Simulation summary

| Formula | Space group | Method | Average volume per atom [Å3/atom] |
|---|---|---|---|
| V₂TiTaSi₂ | P4mm, tetragonal | PET-MAD-S 1.6 (machine-learned potential) | 14.4 |